CrPt12Zn3 in P4/mmm, -1.5% (001) biaxial strain, out-of-plane dimension fixed; GGA-PBEsol; average DOS within approximately ±0.4 eV of the Fermi level: 0.776 states/eV per atom; electron spin polarization in an energy window around EF: 16.62 %; largest local spin magnetic moment μ_spin: 2.054 Bohr magnetons; strain energy: 11.54 meV/atom; average in-plane normal stress (+ tensile, − compressive): -9.010 GPa
Ca5TaSb3O15 in P3m1; r²SCAN; crystal density: 5.369 g/cm^3; mean NN distance: 2.019 Å; a: 5.578 Å; c lattice constant: 11.32 Å; mean first-shell distance ⟨R⟩ for the Ca site: 2.518 Å